Compound  Symmetry  Case  Functional  Remark  Result
orthorhombic ordered Mg<sub>0.5</sub>Zn<sub>0.5</sub>O  Pmc2<sub>1</sub>  Cd at the Zn position (CdZn), atomically ordered alloy  DD-RSH-CAM  this charge state isn't settled  distance from the Cd atom to its nearest neighbour, O (charge +2) 2.05 Å; displacement of the Cd atom from the lattice site (charge +2) 0.46 Å
tetragonal perovskite barium titanate  -  Cd at the Ba position (CdBa)  DD-RSH-CAM  the perfect host is probably unstable at 0 K  distance from the Cd atom to its nearest neighbour, O (charge +2) 2.32 Å; displacement of the Cd atom from the lattice site (charge +2) 0.55 Å; distance from the Cd atom to its nearest neighbour, O (charge 0) 2.28 Å; displacement of the Cd atom from the lattice site (charge 0) 0.67 Å